We ran B3LYP on a neutral Sn vacancy in SnGeO4 (P2/c) (24-atom cell) (remark: doubtful) and found that its calculated widest gap near the Fermi level is 1.359 eV and its calculated gap between filled and empty levels is 1.359 eV.
When a neutral Si interstitial in GeSiO4 (C2221) (24-atom cell) is calculated with DFT-PBEsol, the calculated widest gap near the Fermi level is 2.462 eV and the calculated gap between filled and empty levels is 2.462 eV.